Computed values

compound, space group, measured, theory, remark, ΔEf [eV/atom]
MgTaO2, C2/m, -, HSE06 hybrid DFT, doubtful: it includes the strain energy of another functional's geometry, -2.12
La2FeO4, Fmmm, -, GGA-PBEsol, doubtful: it relaxed to a cell whose proportions differ from the given one's by over 8%, -2.78
Mg2Sn2P3Sb, C2, -, GGA-PBEsol, -, -0.22
A15 V3Ge, Pm-3n, "formation enthalpy = -141.2 kJ/mol, or -0.3659 eV/atom (cubic, 298 K)", rSCAN, doubtful: it includes the strain energy of another functional's geometry, -0.38
Sc6O, P-31m, -, SevenNet-l3i5 (machine-learned potential), -, -0.96
Na2HgBr4, Cmmm, -, r2SCAN meta-GGA, -, -1.37
Hf2NiSi3, Fmmm, -, GGA-PBEsol, -, -0.74
Ba3Mn2FeO9, P3m1, -, TM, doubtful: it includes the strain energy of another functional's geometry, -2.27